DFT results

Compound  Symmetry  Case  Functional  Remark  Result
In<sub>2</sub>Ga<sub>3</sub>As<sub>2</sub>Bi<sub>3</sub>  No. 44  -  DFT-r2SCAN  -  longest distance from In to its first shell of neighbours 2.872 Å
SbSeBr  P63mc  on the lattice of SbSeCl  HSE06+D3  -  calculated smallest direct gap 1.358 eV; shear modulus (Hill average) 14.95 GPa; Young's modulus (Hill average) 38.34 GPa; elastic constant C11 65.57 GPa; elastic constant C12 26.23 GPa; elastic constant C13 15.09 GPa
W<sub>2</sub>B<sub>3</sub>  No. 44  -  DFT-r2SCAN  -  lattice constant a 3.037 Å; lattice constant b 3.084 Å; lattice constant c 10.38 Å; density 13.67 g/cm³; mean distance to the nearest neighbour 1.986 Å; shortest distance from W to its first shell of neighbours 2.253 Å
ordered In<sub>0.2</sub>Al<sub>0.8</sub>P<sub>0.8</sub>As<sub>0.2</sub>  No. 82  -  PET-OMAD-S+D3(BJ) (machine-learned potential)  -  bulk modulus 81 GPa
In<sub>7</sub>Te  No. 225  under uniaxial strain of +1.6% in the [111] direction, other dimensions fixed  PET-OMat-S (machine-learned potential)  -  energy relative to the unstrained cell 1.008 meV/atom; uniaxial stress, positive in tension 0.689 GPa
Rb3KHg2Pb2  Pm  -  DFT-r2SCAN  doubtful: the gap is so narrow that the bands may be inverted  mean electron effective mass 0.80 electron masses
Na<sub>2</sub>MgSnS<sub>4</sub>  No. 121  -  DFT-r2SCAN  -  bulk modulus 32 GPa
Cu4Al2InBS8  C2  -  DFT-HSE06  -  calculated band gap 2.68 eV